CuRuW in No. 107, (110) plane strained biaxially by +2% | DFT (r2SCAN) | mean density of states in a window of roughly ±0.2 eV centred on EF: 0.911 states/eV per atom | mean Fermi velocity ⟨vF⟩: 2.147 10⁵ m/s | strain energy: 16.84 meV/atom | mean in-plane normal stress in the tension-positive convention: 9.511 GPa
In2Al4As3Sb3 in P3m1 | PET-OMAD-S+D3(BJ) (machine-learned potential) | lowest ω_opt(Γ) (< 0 if imaginary): 26.80 1/cm
TaCaN2 in No. 141 | DFT-PBEsol (remark: without LO-TO splitting) | highest Γ-point phonon frequency: 612 1/cm
C14H18Br2At2N2 in No. 2 | DFT (r2SCAN) | volume: 13.3 Å³ per atom
Cd6SSeTe4 in No. 8 | vdW-DF2 | mh* (harmonic average over directions): 0.285 m₀ | GH: 7.86 GPa | E_VRH: 20.79 GPa | Hill-averaged Poisson ratio: 0.323 | polycrystalline longitudinal sound velocity: 2.490 km s⁻¹
Cd2Pb4O4BrCl3 in No. 1, +1.5% (010) biaxial strain, out-of-plane dimension fixed | DSH | calculated band-gap energy: 4.12 eV
NbHfVS6 in No. 146 | DFT (LDA) | mean density of states in a window of roughly ±0.2 eV centred on EF: 0.580 states/eV per atom | near-EF spin polarization: 40.72 % | maximum local spin moment: 1.000 μB
LaCaSe2 in No. 123, (001) plane strained biaxially by -1.5% | hybrid DFT (HSE06) | calculated band-gap energy: 0.00 eV
Cu8PtFe2 in No. 12 | DFT (r2SCAN) | magnetic moment per atom: 0.55 μB/atom
C16H30Si2 in No. 2, at 1 GPa | HSE06+D3(BJ) | calculated band-gap energy: 4.80 eV
YRuF6 in No. 166, at the lattice parameters of RuAuF6 | DFT-PBEsol | mean density of states in a window of roughly ±0.2 eV centred on EF: 0.887 states/eV per atom | near-EF spin polarization: -99.88 % | maximum local spin moment: 0.698 μB
Nb7Si in No. 139 | DFT-PBEsol | volume: 16.9 Å³ per atom
Hf5Ge3 in P63/mcm | v2-sregTM | mean density of states in a window of roughly ±0.4 eV centred on EF: 0.493 states/eV per atom
Co2AgS4 in Fd-3m, at 7.5 GPa | hybrid DFT (HSE06) | mean density of states in a window of roughly ±0.4 eV centred on EF: 0.295 states/eV per atom
GaAlS2Te in No. 44 | r2SCAN0 | calculated band-gap energy: 3.84 eV
W3NbS5Te3 in No. 156, (0001) plane strained biaxially by +3% | HSE06+D3(BJ) | mean density of states in a window of roughly ±0.4 eV centred on EF: 0.193 states/eV per atom
V4Co3SrO12 in No. 204 | PET-OMat-S (machine-learned potential) | volume: 10.4 Å³ per atom
Al2NiIr2MnZr2 in No. 42 | GAM | ΔHf: -0.54 eV atom⁻¹
BTe3O3F15 in No. 176, (0001) plane strained biaxially by +1.5% | TPSSh | calculated minimum vertical band gap: 5.800 eV
ZnPb5Se5Te in No. 143 | DFT (r2SCAN) | calculated minimum vertical band gap: 1.353 eV
C18H10Cl2O2S2 in No. 2 | HSE06+D3(BJ) (remark: doubtful) | me*: 5.06 m₀
Ba2SrWO6 in C2/m | DFT (LDA) (remark: doubtful: it includes the strain energy of another functional's geometry) | ΔHf: -3.09 eV atom⁻¹
C14H12F12I2N2 in No. 2, at 6 GPa | DFT (LDA) | me*: 1.05 m₀
SrPtH4 in Immm, +3.38% shear strain between [001] and [100] | r2SCAN-L | me*: 0.31 m₀